Simulation summary

Hf solute at the Σ5(310)[001] STGB in bcc Mo, solute swapped for a Mo atom 2.1 Å from the plane of the boundary, one per 0.78 nm² of boundary area by DFT (r2SCAN) (remark: this method missed its lab check) → segregation energy relative to a substitutional site in bulk Mo (negative = favorable segregation) 0.11 eV